Measurements on ZrN (Fm-3m) find a C44 of 138 GPa (rock salt).
Q: What does vdW-DF3-opt2 give for rock-salt ZrN (Fm-3m)?
A: The elastic stiffness coefficient c33 is 568 GPa, the elastic stiffness coefficient c44 is 118 GPa and the elastic stiffness coefficient c66 is 118 GPa.